Compound	Symmetry	System	Theory	Remark	Result
NbVW$_2$Ge$_4$Si$_4$	Pmma	superlattice with 2/2 periodicity	PBEsol	-	density of states within about 0.4 eV of the Fermi level 0.312 states/eV per atom
HfTiH$_4$	P4/nmm	superlattice with 2/2 periodicity	PBEsol	-	density of states within about 0.4 eV of the Fermi level 0.296 states/eV per atom
Au3CuSn2Sb2	P2/m	1 + 1 superlattice	PBE+D3(BJ)	-	density of states within about 0.4 eV of the Fermi level 0.394 states/eV per atom
TiSiS$_4$	Cmmm	-	PBEsol	-	density of states within about 0.4 eV of the Fermi level 0.176 states/eV per atom
ZrTiCr$_2$N$_4$	P4/mmm	superlattice with 2/2 periodicity	PBE	-	density of states within about 0.4 eV of the Fermi level 0.389 states/eV per atom; spin polarisation near the Fermi level 9.22 %; largest spin moment on one atom 2.617 μB
Cu$_2$In$_5$Sn	P4mm	-	WC	-	density of states within about 0.4 eV of the Fermi level 0.382 states/eV per atom
TaNbSe$_2$Te$_2$	P3m1	-	r2SCAN+D3(BJ)	doubtful: the average over energy may be far from the value at the Fermi level itself, and can even change the other way	density of states within about 0.4 eV of the Fermi level 0.689 states/eV per atom
TaNbSi$_2$C$_4$	P3m1	superlattice with 1/1 periodicity	revTPSS	-	density of states within about 0.4 eV of the Fermi level 0.357 states/eV per atom
Heusler Co2MnTi	Fm-3m	-	r2SCAN	doubtful	density of states within about 0.4 eV of the Fermi level 0.376 states/eV per atom; spin polarisation near the Fermi level 66.42 %; largest spin moment on one atom 3.405 μB
ZrScRu6C2	P4/mmm	1 + 1 superlattice	PBE	-	density of states within about 0.4 eV of the Fermi level 0.440 states/eV per atom; shear modulus (Hill average) 154.9 GPa; Young's modulus (Hill average) 385.1 GPa; Poisson's ratio (Hill average) 0.243; longitudinal speed of sound in a polycrystal 6.985 km/s; transverse speed of sound in a polycrystal 4.069 km/s
HfZrC$_2$	P$\bar{6}$m2	-	LDA	-	density of states within about 0.4 eV of the Fermi level 0.157 states/eV per atom
MoNiCuIr	Pmmm	-	LDA	-	density of states within about 0.4 eV of the Fermi level 1.067 states/eV per atom
Ta2NbN3	P-6	-	PBEsol	-	density of states within about 0.4 eV of the Fermi level 0.119 states/eV per atom
LiSc	P4/mmm	superlattice with 1/1 periodicity	LDA	-	density of states within about 0.4 eV of the Fermi level 1.112 states/eV per atom
ZrTiCl$_2$F$_2$	P$\bar{6}$m2	superlattice with 1/1 periodicity	PBE	-	density of states within about 0.4 eV of the Fermi level 0.722 states/eV per atom; spin polarisation near the Fermi level 38.78 %; largest spin moment on one atom 0.875 μB
CoNiSi$_2$Ge$_2$	R$\bar{3}$m	superlattice with 4/4 periodicity	r2SCAN	-	density of states within about 0.4 eV of the Fermi level 0.232 states/eV per atom
Mn2Cu2Cd2AlIn	P4mm	1 + 1 superlattice	r2SCAN	-	density of states within about 0.4 eV of the Fermi level 0.412 states/eV per atom; spin polarisation near the Fermi level -31.84 %; largest spin moment on one atom 3.566 μB
HfFeNi	Imma	1 + 1 superlattice	LDA (VWN)	-	density of states within about 0.4 eV of the Fermi level 1.138 states/eV per atom; spin polarisation near the Fermi level -27.81 %; largest spin moment on one atom 1.399 μB
Pt$_4$S$_3$Se$_4$Te	P3m1	-	vdW-DF	-	density of states within about 0.4 eV of the Fermi level 0.561 states/eV per atom
PtTeSe	P3m1	-	PBE	-	density of states within about 0.4 eV of the Fermi level 0.316 states/eV per atom
MoWB$_8$	Pmmm	superlattice with 1/1 periodicity	PBE	-	density of states within about 0.4 eV of the Fermi level 0.103 states/eV per atom
ZrWSn2Se4S4	C2/m	1 + 1 superlattice	LDA	-	density of states within about 0.4 eV of the Fermi level 0.427 states/eV per atom
rutile vanadium(IV) oxide	P4$_2$/mnm	-	r2SCAN	-	density of states within about 0.4 eV of the Fermi level 0.448 states/eV per atom; spin polarisation near the Fermi level 99.20 %; largest spin moment on one atom 1.107 μB
ZrTiNbN$_3$	P3m1	-	AM05	-	density of states within about 0.4 eV of the Fermi level 0.389 states/eV per atom
WGeSi	I4mm	-	LDA	-	density of states within about 0.4 eV of the Fermi level 0.219 states/eV per atom
MgNb$_3$	Pm$\bar{3}$n	-	WC	doubtful: the average over energy may be far from the value at the Fermi level itself, and can even change the other way	density of states within about 0.4 eV of the Fermi level 1.373 states/eV per atom
IrPt	P$\bar{3}$m1	superlattice with 2/2 periodicity	PBE	-	density of states within about 0.4 eV of the Fermi level 1.428 states/eV per atom
TaAg	P4/nmm	-	PBEsol	-	density of states within about 0.4 eV of the Fermi level 0.797 states/eV per atom
ScVSiGe	Pm	superlattice with 1/1 periodicity	WC	-	density of states within about 0.4 eV of the Fermi level 0.598 states/eV per atom
Sb$_3$AlAs$_2$P$_2$	Pmm2	superlattice with 1/1 periodicity	TPSS	-	density of states within about 0.4 eV of the Fermi level 0.208 states/eV per atom
MoWSi$_2$C$_4$	P3m1	superlattice with 2/2 periodicity	PBEsol	-	density of states within about 0.4 eV of the Fermi level 0.419 states/eV per atom
AgPb	P4/mmm	1 + 1 superlattice	LDA	-	density of states within about 0.4 eV of the Fermi level 0.340 states/eV per atom; Drude plasma energy (mean over directions) 7.884 eV; Drude plasma energy (in the basal plane) 7.840 eV; Drude plasma energy (along c) 7.970 eV; resistivity times mean free path, ρλ (mean over directions) 10.53 10⁻¹⁶ Ω m²; resistivity times mean free path, ρλ (in the basal plane) 10.69 10⁻¹⁶ Ω m²